First-principles data

| compound | functional | work of separation W_sep [J m-2] | shortest nearest-neighbour distance across the interface [Å] | interface dipole potential [eV] |
|---|---|---|---|---|
| tetragonal InGaP2(100) [zincblende (110)]/cubic PbSe(100) | r2SCAN+rVV10 | 0.488 | 2.71 | 0.532 |